Calculated properties

| Compound | Space group | System | Functional | Remark | Formation energy [eV] |
|---|---|---|---|---|---|
| cubic Mg₂Ge | - | V_{Ge}×, 24-site supercell, μ_Mg at the Mg-rich limit | PBEsol | - | 1.50 |
| Ge2 Si3 | No. 160 | Si_{Ge}× (next to 4 Ge), 40-site supercell, μ_Si at the Si-rich limit | PBE | - | 0.07 |
| Ge4 Si3 Sn1 | No. 38 | V_{Sn}×, 32-atom supercell, referenced to the pure elements | PBE | - | 1.76 |
| Mo1 Se7 Te1 W3 | No. 8 | V_{Se}× (site 5 of 7), 24-atom supercell, referenced to the pure elements | rVV10 | - | 3.03 |
| Li₂MgMn₃O₈ (lithium magnesium manganese oxide) | No. 166 | V_{Li}×, 28-atom supercell, referenced to the pure elements | PBE | doubtful: it includes the strain energy of another functional's geometry | 4.82 |
| spinel Ni₃S₄ | - | V_{S}×, 28-site supercell, μ_S at the S-rich limit | LDA | doubtful: it includes the strain energy of another functional's geometry | 2.04 |
| NbWS4 | - | neutral W-on-Nb antisite in a sheet, 36-atom cell, from the pure elements | PBE | - | 0.65 |
| Sc3AlN4 | R-3m | neutral Al vacancy, 32-atom cell, from the pure elements | PBEsol | - | 8.18 |
| LiBeIrCu intermetallic | No. 216 | Li_{Be}×, 32-atom supercell, referenced to the pure elements | SevenNet-l3i5 (machine-learned potential) | - | 1.21 |
| LiTi3S6 | P-3m1 | neutral Ti-on-Li antisite, 40-atom cell, from the pure elements | LDA | doubtful: it includes the strain energy of another functional's geometry | 0.10 |
| NaScZn₄As₄ (sodium scandium zinc arsenide) | No. 2 | V_{Zn}× (7-fold site), 30-atom supercell, referenced to the pure elements | LDA | doubtful: it includes the strain energy of another functional's geometry | 1.41 |
| MgHgTe₂ (magnesium mercury telluride) | No. 160 | V_{Mg}×, 28-atom supercell, referenced to the pure elements | LAK | doubtful: it includes the strain energy of another functional's geometry | 3.45 |
| Mg₂ZrTiS₆ (magnesium zirconium titanium sulfide) | No. 146 | V_{Mg}× (site 2 of 2), 40-atom supercell, referenced to the pure elements | RPBE | doubtful: it includes the strain energy of another functional's geometry | 4.53 |
| In₃Al₅P₈ (indium aluminum phosphide) | No. 8 | Al_{P}× (site 7 of 8), 32-atom supercell, referenced to the pure elements | PBEsol | doubtful | 3.55 |
| Sc₅InN₆ (scandium indium nitride) | No. 65 | V_{Sc}× (site 3 of 3), 24-atom supercell, referenced to the pure elements | RPBE | doubtful: it includes the strain energy of another functional's geometry | 8.64 |
| MgHg₂N₂ (magnesium mercury nitride) | No. 164 | V_{Hg}×, 35-atom supercell, referenced to the pure elements | LDA | doubtful: it includes the strain energy of another functional's geometry | 1.83 |